Computed values

Task: estimate the GGA-PBE result for the (001) surface of SrY4In5 (P4/mmm) (another cut).
Answer: γ$_{surf}$ 0.76 J/m2

Task: estimate the r2SCAN+rVV10 result for Na$_{6}$MgCl$_{8}$ Suzuki phase.
Answer: volume per atom 22.6 Å^3/atom

Q: What does r2SCAN meta-GGA give for Heusler Au2ZrIn (Fm-3m)?
A: The formation energy from the elements is -0.52 eV atom⁻¹.

Q: What does PBEsol give for MoSe2: monolayer MoSe2 with 1 F, 1 Mo and 1 O added, and 1 Se removed, structure ce14ea?
A: The energy referenced to the starting point is -6.50 eV.

Task: estimate the r2SCAN+rVV10 result for Li$_{2}$PbF$_{6}$ (P-31m, no. 162).
Answer: volume per atom 11.1 Å^3/atom

Task: estimate the HSE06 hybrid DFT result for TlScF$_{6}$ (R-3, no. 148).
Answer: computed smallest direct band-gap energy E$_{g}$,dir 6.00 eV

Q: What does r2SCAN meta-GGA give for LiMgH$_{3}$ (R-3, no. 148)?
A: The volume per atom is 9.6 Å^3/atom.

Task: estimate the r2SCAN meta-GGA result for PaB$_{2}$P$_{2}$N$_{7}$ (Pmn2$_{1}$, no. 31).
Answer: rigidity modulus 116 GPa and tensile modulus 251 GPa